r²SCAN+rVV10 gives the reaction Si-O + H2 → Si-H + H-O of one molecule with one Si-O bond in bond-switch-generated a-SiO2 of normal density (at one 1.64 Å bond picked for a low product, with the attacked Si bonded to 4 O, and the leaving O to 2 Si at an angle of 143° to the bond) (remark: this method missed its lab check on reaction energies; the glass is a bond-switching model) a Gibbs free energy of reaction at 25 °C with each gas at 1 bar of 0.77 eV, a Gibbs free energy of reaction at 400 °C with each gas at 1 bar of 1.22 eV and a Gibbs free energy of reaction at 900 °C with each gas at 1 bar of 1.83 eV.

r2SCAN gives Si-substituted Zn2SnO4 (P4122) (6.25% Sn-site substitution, [Si] = 7.7×10²⁰ cm⁻³) (periodic array of neutral dopants, at the undoped r2SCAN lattice, no spin-orbit coupling) (remark: not checked against measurements) a ratio of doped to pristine conduction band velocity where E_F would lie with one electron per dopant, corrected for the array's zone folding of 0.99, a Bloch spectral weight of the unfolded CB where E_F would lie if each dopant donated one electron of 99 %, a projection of the conduction band onto Si atoms at the Fermi energy for one electron per dopant atom of 0.4 % and a fraction of the conduction band on the replaced host atom prior to doping, at the filling level for one electron per dopant of 1.3 %.

PBEsol ΔSCF on r²SCAN+rVV10 geometries gives a C atom (bonded to 2 H and O, and to O of the surface) of intact adsorbed HCHO on bare alpha-Al2O3 (0001) (coverage 0.73 per nm²) a C 1s BE (vs. E_vac of the adsorbate-free surface, one-point calibration to experiment) of 292.22 eV.

RPBE//rev-vdW-DF2 gives the overall reaction Ni(CH2CHCH2)2(g) + 2 Si2H6(g) = NiSi2(s) + 2 SiH3CH2CHCH2(g) + 3 H2(g) (remark: this method missed its lab check, putting depositions too far uphill) a ΔE_elec of reaction of -2.21 eV, a Gibbs reaction energy at 200 °C, all gases at 1 bar each of -3.29 eV, a Gibbs reaction energy at 300 °C, all gases at 1 bar each of -3.51 eV and a Gibbs reaction energy at 400 °C, all gases at 1 bar each of -3.72 eV.